Calculated properties

formula  case  theory  remark  result
MgZnO2, Pmc2₁ phase, with 6.25% of Mg replaced by Ta (1.3 × 10^21 cm^-3)  ordered alloy, periodic array of neutral dopants, at the undoped r2SCAN lattice, site symmetry 1, no spin-orbit coupling  LAK on r2SCAN geometries  not checked against measurements; another form is close in energy, and other methods may prefer it  doping-induced valence band edge shift (aligned at the host cores) -0.045 eV; retained spectral weight at the valence band maximum (VBM) 80 %; percentage contribution of tantalum to the valence band maximum (VBM) 0.5 %; energy shift of the bottom of the conduction band on doping, with the cores of the host atoms lined up 0.489 eV; fraction of spectral weight preserved at the conduction band edge 52 %; Ta contribution to the conduction band minimum 28 %
AlAs (F-43m) with Ge on 6.25% of the As sites (1.4×10²¹ cm⁻³)  periodic array of neutral dopants, at the undoped r2SCAN lattice, no spin-orbit coupling  HSE06 on r2SCAN geometries  not checked against measurements  doping-induced valence band edge shift (aligned at the host cores) 0.293 eV; retained spectral weight at the valence band maximum (VBM) 83 %; percentage contribution of germanium to the valence band maximum (VBM) 17 %; energy shift of the bottom of the conduction band on doping, with the cores of the host atoms lined up 0.063 eV; fraction of spectral weight preserved at the conduction band edge 99 %; Ge contribution to the conduction band minimum 2.2 %
BAs (F-43m) at 3.12% Sn occupancy of the B site (1.1×10²¹ Sn atoms per cm³)  without spin-orbit coupling, periodic arrangement of neutral dopant atoms, undoped bulk r2SCAN cell dimensions  HSE06 on r2SCAN geometries  not checked against measurements  doping-induced valence band edge shift (aligned at the host cores) 0.009 eV; retained spectral weight at the valence band maximum (VBM) 96 %; percentage contribution of tin to the valence band maximum (VBM) 3.2 %; energy shift of the bottom of the conduction band on doping, with the cores of the host atoms lined up -0.132 eV; fraction of spectral weight preserved at the conduction band edge 97 %; Sn contribution to the conduction band minimum 5.3 %
Si-substituted Zn2SnO4 (P4122) (3.12% Zn-site substitution, [Si] = 7.7×10²⁰ cm⁻³)  neutral impurity under periodic boundary conditions, site surrounded by 4 O, site-symmetry group 2, cell held at the undoped r2SCAN lattice, without spin-orbit coupling  TASK on r2SCAN geometries  not checked against measurements; another form is close in energy, and other methods may prefer it  doping-induced valence band edge shift (aligned at the host cores) -0.024 eV; retained spectral weight at the valence band maximum (VBM) 90 %; percentage contribution of silicon to the valence band maximum (VBM) 0.0 %; energy shift of the bottom of the conduction band on doping, with the cores of the host atoms lined up -0.170 eV; fraction of spectral weight preserved at the conduction band edge 97 %; Si contribution to the conduction band minimum 0.9 %
SiGe (space group F-43m) doped with 2.2×10²⁰ cm⁻³ N occupying 0.926% of the Ge sublattice  long-range-ordered alloy, periodic impurities in the neutral charge state, lattice vectors from r2SCAN before doping, defect point group 3m, SOC off  LAK on r2SCAN geometries  not checked against measurements  doping-induced valence band edge shift (aligned at the host cores) -0.010 eV; retained spectral weight at the valence band maximum (VBM) 95 %; percentage contribution of nitrogen to the valence band maximum (VBM) 0.5 %; valence band edge spin splitting (minority minus majority) -0.010 eV; energy shift of the bottom of the conduction band on doping, with the cores of the host atoms lined up -0.014 eV; fraction of spectral weight preserved at the conduction band edge 74 %
2H-phase MoTe2 (P63/mmc) with 6.25% substitution of Se for Te (dopant density 1.6×10²¹ cm⁻³)  periodically doped bulk layered solid, neutral dopants, cell held at the pristine r2SCAN+rVV10 size and shape, no spin-orbit interaction  HSE06 on r2SCAN+rVV10 geometries  not checked against measurements  doping-induced valence band edge shift (aligned at the host cores) 0.018 eV; retained spectral weight at the valence band maximum (VBM) 98 %; percentage contribution of selenium to the valence band maximum (VBM) 2.3 %; energy shift of the bottom of the conduction band on doping, with the cores of the host atoms lined up 0.013 eV; fraction of spectral weight preserved at the conduction band edge 87 %; Se contribution to the conduction band minimum 1.0 %
BAs (F-43m) with Si on 3.12% of the As sites (1.1×10²¹ cm⁻³)  periodic array of neutral dopants, at the undoped r2SCAN lattice, no spin-orbit coupling  DFT-r2SCAN  not checked against measurements  doping-induced valence band edge shift (aligned at the host cores) 0.116 eV; retained spectral weight at the valence band maximum (VBM) 98 %; percentage contribution of silicon to the valence band maximum (VBM) 2.5 %; energy shift of the bottom of the conduction band on doping, with the cores of the host atoms lined up 0.067 eV; fraction of spectral weight preserved at the conduction band edge 99 %; Si contribution to the conduction band minimum 1.0 %